Calculated properties

ruthenium monosilicide (Pm3̄m), 0.2 atomic percent excess silicon / PBEsol + transition-state theory with r2SCAN vibrations (remark: the same calculation in r2SCAN missed its lab check on diffusion in compounds; a lower path may exist) / Arrhenius activation energy at 300 °C of the net-transport (not tracer) diffusivity of Ru 4.10 eV / log10 of the net-transport (not tracer) diffusivity of Ru in cm²/s at 100 °C -55.2 / log10 of the net-transport (not tracer) diffusivity of Ru in cm²/s at 300 °C -35.9 / log10 of the net-transport (not tracer) diffusivity of Ru in cm²/s at 400 °C -30.5